{"compound": "Ag3SO4F", "space_group": "P-43m, No. 215", "system": "-1% uniaxial strain along [110]", "method": "GGA-PBEsol", "lowest optical phonon at the zone centre (negative if imaginary) [cm⁻¹]": 28.23}
{"compound": "TiPdIn", "space_group": "P63/mmc, No. 194", "method": "MACE-MPA-0 (machine-learned potential)", "lowest optical phonon at the zone centre (negative if imaginary) [cm⁻¹]": 22.88}
{"compound": "GeSi7C2", "space_group": "R3m, No. 160", "method": "r²SCAN", "lowest optical phonon at the zone centre (negative if imaginary) [cm⁻¹]": 85.86}
{"compound": "Pb2SSe", "space_group": "C2/m, No. 12", "method": "r²SCAN", "lowest optical phonon at the zone centre (negative if imaginary) [cm⁻¹]": 19.73}
{"compound": "Ni2B", "space_group": "I4/mcm", "method": "DFT-LDA", "lowest optical phonon at the zone centre (negative if imaginary) [cm⁻¹]": 154.6}
{"compound": "TaCuSn", "space_group": "P63/mmc", "method": "HISS", "lowest optical phonon at the zone centre (negative if imaginary) [cm⁻¹]": 70.21}
{"compound": "NbIr3", "space_group": "Pm-3m", "system": "+3% uniaxial strain along [111]", "method": "r²SCAN", "lowest optical phonon at the zone centre (negative if imaginary) [cm⁻¹]": 112.6}
{"compound": "Lu2Ti2O7", "space_group": "C2/m, No. 12", "system": "+1.5% uniaxial strain along [001]", "method": "PET-OMat-S (machine-learned potential)", "lowest optical phonon at the zone centre (negative if imaginary) [cm⁻¹]": 102.0}